Calculated properties

We ran HSE on A15 V$_3$Pt in Pm-3n (+2.4% biaxial strain in the (001) plane, other dimensions held) and found that its density of states N(E) averaged over approximately E$_F$ ± 0.2 eV is 0.928 states/eV per atom, its E$_{strain}$ is 27.33 meV/atom and its average in-plane stress (tensile positive) is 12.79 GPa.
We ran r²SCAN on SrMgGa3 in I-4m2 (on the lattice of SrMgAl3) and found that its density of states N(E) averaged over approximately E$_F$ ± 0.2 eV is 0.251 states/eV per atom.
When tetragonal Pt$_2$CuGa in P4/mmm is calculated with OFR2, the density of states N(E) averaged over approximately E$_F$ ± 0.2 eV is 0.197 states/eV per atom and the mean Fermi velocity ⟨v$_F$⟩ is 5.689 10⁵ m/s.
When rhombohedral CaCu$_2$Si in R-3m is calculated with HSE, the density of states N(E) averaged over approximately E$_F$ ± 0.2 eV is 0.243 states/eV per atom and the mean Fermi velocity ⟨v$_F$⟩ is 7.985 10⁵ m/s.
We ran SCAN on rhombohedral HfNbC in R3m (on the lattice of TiNbC) and found that its density of states N(E) averaged over approximately E$_F$ ± 0.2 eV is 0.600 states/eV per atom and its mean Fermi velocity ⟨v$_F$⟩ is 4.149 10⁵ m/s.
When trigonal MoRuIrO$_6$ in P3m1 (+0.5% biaxial strain in the (0001) plane) is calculated with GGA-PBEsol, the density of states N(E) averaged over approximately E$_F$ ± 0.2 eV is 0.280 states/eV per atom, the spin polarization ratio near the Fermi energy is -3.59 %, the maximum atom-resolved spin moment is 1.242 μB, the E$_{strain}$ is 0.769 meV/atom and the average in-plane stress (tensile positive) is 2.633 GPa.
We ran HISS on LaCuAl3 in I4mm and found that its density of states N(E) averaged over approximately E$_F$ ± 0.2 eV is 0.212 states/eV per atom.
When hexagonal Mg$_3$CuNi$_2$In$_3$ in P-62m is calculated with r²SCAN, the density of states N(E) averaged over approximately E$_F$ ± 0.2 eV is 0.311 states/eV per atom.
We ran LDA on Ir2In3 in P-3m1 and found that its density of states N(E) averaged over approximately E$_F$ ± 0.2 eV is 0.581 states/eV per atom.
When SrPdZnAl2 in #107 is calculated with GGA-PBEsol, the density of states N(E) averaged over approximately E$_F$ ± 0.2 eV is 0.526 states/eV per atom, the G$_H$ is 32.06 GPa, the polycrystalline Young's modulus (Hill) is 83.53 GPa, the elastic stiffness constant C$_{11}$ is 104.5 GPa, the elastic stiffness constant C$_{12}$ is 43.57 GPa and the elastic stiffness constant C$_{13}$ is 58.38 GPa.
When tetragonal Cu$_2$Rh$_3$Al$_5$ in P4/mmm is calculated with vdW-DF3-opt2, the density of states N(E) averaged over approximately E$_F$ ± 0.2 eV is 0.280 states/eV per atom.
We ran mBEEF on orthorhombic BaCaAg$_2$Sn$_2$ in Imm2 and found that its density of states N(E) averaged over approximately E$_F$ ± 0.2 eV is 0.273 states/eV per atom.
We ran LDA on B2 cobalt monosilicide (-0.5% uniaxial strain along [001]) and found that its density of states N(E) averaged over approximately E$_F$ ± 0.2 eV is 0.883 states/eV per atom, its mean Fermi velocity ⟨v$_F$⟩ is 2.615 10⁵ m/s, its spin polarization ratio near the Fermi energy is -52.07 %, its maximum atom-resolved spin moment is 0.463 μB, its E$_{strain}$ is -0.105 meV/atom and its applied uniaxial stress (σ > 0 for tension) is 0.225 GPa.
We ran BEEF-vdW on Au3Ag2In in P-6m2 and found that its density of states N(E) averaged over approximately E$_F$ ± 0.2 eV is 0.292 states/eV per atom.
When tetragonal YCuZnAl$_2$ in I4mm is calculated with LDA, the density of states N(E) averaged over approximately E$_F$ ± 0.2 eV is 0.391 states/eV per atom.
When hexagonal Ag$_2$LaZn$_3$ in P6/mmm is calculated with r²SCAN, the density of states N(E) averaged over approximately E$_F$ ± 0.2 eV is 0.486 states/eV per atom, the direction-averaged ω$_p$ is 5.070 eV, the intraband plasma energy for polarisation parallel to the basal plane is 4.978 eV, the c-axis Drude plasma frequency is 5.249 eV, the ρ$_{0λ}$ averaged over transport directions is 13.06 10⁻¹⁶ Ω m² and the basal-plane resistivity scaling figure of merit (ρ$_{0λ}$) is 12.90 10⁻¹⁶ Ω m².
When hexagonal TiPtAl in P6$_3$/mmc is calculated with MS0, the density of states N(E) averaged over approximately E$_F$ ± 0.2 eV is 0.600 states/eV per atom.
We ran optB88-vdW on trigonal ZrTiPtSe$_6$ in P3m1 and found that its density of states N(E) averaged over approximately E$_F$ ± 0.2 eV is 0.228 states/eV per atom.
We ran r²SCAN on tetragonal CrNi$_4$ in I4/m and found that its density of states N(E) averaged over approximately E$_F$ ± 0.2 eV is 1.188 states/eV per atom.
When trigonal Ta$_2$TiSi$_2$C$_5$ in P3m1 is calculated with rVV10, the density of states N(E) averaged over approximately E$_F$ ± 0.2 eV is 0.357 states/eV per atom.
When tetragonal RuPtNiAl$_3$ in P4mm is calculated with r2SCAN+rVV10, the density of states N(E) averaged over approximately E$_F$ ± 0.2 eV is 0.275 states/eV per atom, the direction-averaged ω$_p$ is 5.356 eV, the intraband plasma energy for polarisation parallel to the basal plane is 6.061 eV, the c-axis Drude plasma frequency is 3.549 eV, the ρ$_{0λ}$ averaged over transport directions is 13.11 10⁻¹⁶ Ω m² and the basal-plane resistivity scaling figure of merit (ρ$_{0λ}$) is 10.07 10⁻¹⁶ Ω m².
When LaCuAlSi2 in I-4m2 is calculated with GGA-PBEsol, the density of states N(E) averaged over approximately E$_F$ ± 0.2 eV is 0.419 states/eV per atom, the G$_H$ is 46.35 GPa, the polycrystalline Young's modulus (Hill) is 120.7 GPa, the elastic stiffness constant C$_{11}$ is 178.5 GPa, the elastic stiffness constant C$_{12}$ is 53.44 GPa and the elastic stiffness constant C$_{13}$ is 76.03 GPa.
We ran GGA-PBEsol on rhombohedral Au$_3$GaAlSb$_5$ in R3m (on the lattice of In3GaAlSb5) and found that its density of states N(E) averaged over approximately E$_F$ ± 0.2 eV is 0.600 states/eV per atom.
We ran HSE on TaV2N3 in P4/mmm and found that its density of states N(E) averaged over approximately E$_F$ ± 0.2 eV is 0.451 states/eV per atom, its G$_H$ is 100.2 GPa, its polycrystalline Young's modulus (Hill) is 270.6 GPa, its elastic stiffness constant C$_{11}$ is 531.6 GPa, its elastic stiffness constant C$_{12}$ is 186.3 GPa and its elastic stiffness constant C$_{13}$ is 155.3 GPa.
When tetragonal TaVMoRu in P4mm is calculated with mBEEF, the density of states N(E) averaged over approximately E$_F$ ± 0.2 eV is 0.384 states/eV per atom and the mean Fermi velocity ⟨v$_F$⟩ is 3.938 10⁵ m/s.
We ran GGA-PBEsol on cubic MgRuIrGe in F-43m and found that its density of states N(E) averaged over approximately E$_F$ ± 0.2 eV is 0.406 states/eV per atom, its mean Fermi velocity ⟨v$_F$⟩ is 6.399 10⁵ m/s, its G$_H$ is 96.23 GPa, its polycrystalline Young's modulus (Hill) is 250.2 GPa, its elastic stiffness constant C$_{11}$ is 345.0 GPa and its elastic stiffness constant C$_{12}$ is 140.3 GPa.
When cubic MgNi$_3$S$_4$ in P-43m is calculated with r2SCAN+rVV10, the density of states N(E) averaged over approximately E$_F$ ± 0.2 eV is 0.775 states/eV per atom.
When RbZnAs in P4/nmm (on the lattice of KZnAs) is calculated with GGA-PBEsol, the density of states N(E) averaged over approximately E$_F$ ± 0.2 eV is 0.058 states/eV per atom.
We ran PBEsol+D3(BJ) on orthorhombic La$_2$GaSi$_2$ in Immm and found that its density of states N(E) averaged over approximately E$_F$ ± 0.2 eV is 0.736 states/eV per atom.
We ran GGA-PBEsol on monoclinic Ga$_3$AlN$_3$As in Cm and found that its density of states N(E) averaged over approximately E$_F$ ± 0.2 eV is 0.062 states/eV per atom.
When orthorhombic TaPt$_5$ in Cmmm (at 4 GPa) is calculated with r²SCAN, the density of states N(E) averaged over approximately E$_F$ ± 0.2 eV is 0.686 states/eV per atom.
We ran LDA on tetragonal Hf$_3$Cu in P4/mmm and found that its density of states N(E) averaged over approximately E$_F$ ± 0.2 eV is 0.779 states/eV per atom and its mean Fermi velocity ⟨v$_F$⟩ is 2.969 10⁵ m/s.